Calculated properties

Formula & Symmetry & Functional & Remark & Result \\
\hline
tetragonal AsCuSiZr(1 0 2) surface & P4/nmm, tetragonal & r2SCAN meta-GGA & - & surface energy 1.35 J/m² \\
monolayer CdBr2 stacked on monolayer GaSe & - & HSE06 with r²SCAN's spin-orbit shift & - & calculated lower sheet's gap 2.98 eV; calculated upper sheet's gap 4.38 eV \\
BeSe(110) (F-43m) with a Li(110) (Im-3m) overlayer & - & r²SCAN+rVV10 & - & shortest distance across 2.47 Å; interface dipole -0.831 eV \\
Cr(110) (Im-3m)/BN(110) (F-43m) Schottky contact & - & r²SCAN+rVV10 with HSE06 band edges & this method failed a lab check: a barrier's change between two metals on one substrate & electron barrier 2.99 eV; hole barrier 2.80 eV \\
In0.5625Ga0.4375As/In0.75Ga0.25As on InP(001) & - & HSE06 with spin–orbit coupling & - & electron barrier from the first layer into the second -0.0983 eV; hole barrier from the first layer into the second -0.0542 eV; calculated first layer's gap 0.601 eV; calculated second layer's gap 0.448 eV \\
Fm-3m PbSe(100) on P63/mmc YCuO2(11-22) & - & r²SCAN+rVV10 with HSE06 band edges & - & valence offset (film less substrate) 1.33 eV; conduction offset (film less substrate) -2.29 eV \\
monolayer LaOCl stacked on monolayer PbFI & - & HSE06 with r²SCAN's spin-orbit shift & - & calculated lower sheet's gap 2.77 eV; calculated upper sheet's gap 5.90 eV \\
P63/mmc Cr2AlC(0001) on Cmc21 Gd3GaO6(110) & - & r²SCAN+rVV10 & this method failed a lab check: work of separation & work of separation 1.81 J/m² \\
Imma SiB3(110) on P-4m2 Ga2AsP(001) [zincblende (100)] & - & r²SCAN+rVV10 & - & work of separation 2.20 J/m²; shortest distance across 1.92 Å; interface dipole -0.132 eV \\
R-3c LaCuO3(10-14) on Ama2 Sr2GeSe4(100), fit 2 & - & r²SCAN+rVV10 & - & shortest distance across 1.81 Å; interface dipole 1.80 eV \\
Pd(100) (Fm-3m) with a Hf3Te2(001) (I4/mmm) overlayer & - & r²SCAN+rVV10 & - & work of separation 1.74 J/m²; shortest distance across 2.51 Å; contact potential -1.07 eV \\
C2/m As2Te3(001) on P43212 Cu2S(100) & - & r²SCAN+rVV10 & - & work of separation 0.474 J/m²; shortest distance across 2.36 Å; interface dipole -0.946 eV \\
orthorhombic scandium nickel phosphide ScNiP & Pnma, orthorhombic & r2SCAN meta-GGA & - & energy given off on taking up solid Mg 0.00 eV per Mg atom; mass that the first step takes up as Mg 0.0 % \\
NdSe(100) (Fm-3m) with a TbTe(100) (Fm-3m) overlayer & - & r²SCAN+rVV10 & - & work of separation 0.939 J/m²; shortest distance across 2.80 Å; contact potential 0.900 eV \\
Ag2BaSnSe4(010) (I222) with an AlAs(111)A (F-43m) overlayer & - & r²SCAN+rVV10 & - & work of separation 1.05 J/m²; shortest distance across 2.31 Å; interface dipole -0.334 eV \\
Ta3N5(001) (Cmcm) with a RbDyO2(10-14) (R-3m) overlayer & - & r²SCAN+rVV10 & - & work of separation 1.56 J/m²; shortest distance across 1.96 Å; interface dipole -2.55 eV \\
monolayer HfSe2 stacked on monolayer Mo0.75W0.25S2 & - & r²SCAN+rVV10 with HSE06 band edges & this method failed a lab check: barrier for holes & hole barrier from the lower sheet into the upper -0.267 eV \\
InP–In0.9375Ga0.0625As0.125P0.875 heterointerface on InP(001) & - & HSE06 with spin–orbit coupling & - & electron barrier from the first layer into the second -0.0539 eV; hole barrier from the first layer into the second -0.0845 eV; calculated first layer's gap 1.38 eV; calculated second layer's gap 1.25 eV \\
BaSrTi2O6(100) (I4mm) [perovskite (110)] with an InGaP2(112) (P-4m2) [zincblende (110)] overlayer & - & r²SCAN+rVV10 & - & work of separation 1.12 J/m²; shortest distance across 1.96 Å; interface dipole 1.54 eV \\
Au(111) (Fm-3m)/CdBr2(0001) (P6_3mc) [4H polytype] Schottky contact & - & r²SCAN+rVV10 with HSE06 band edges & this method failed a lab check: a barrier's change between two metals on one substrate & electron barrier 0.715 eV; hole barrier 3.17 eV \\
P4/nmm CaHBr(001) on Pnma Sb2Se3(100) & - & r²SCAN+rVV10 with HSE06 band edges & - & valence offset (film less substrate) -1.75 eV; conduction offset (film less substrate) 2.07 eV \\
LaCuOS(102) (P4/nmm)/InGaP2(100) (P-4m2) [zincblende (110)] & - & r²SCAN+rVV10 with HSE06 band edges & - & valence offset (film less substrate) -0.124 eV; conduction offset (film less substrate) 0.952 eV \\
P4/nmm CaHI(001) on P63/mmc WSe2(0001) & - & r²SCAN+rVV10 & - & work of separation 0.247 J/m²; shortest distance across 3.88 Å; interface dipole 0.00528 eV \\
P4/mmm CoPt(100) on Fm-3m Na2Te(110), fit 2 & - & r²SCAN+rVV10 & - & shortest distance across 2.67 Å; interface dipole 1.45 eV \\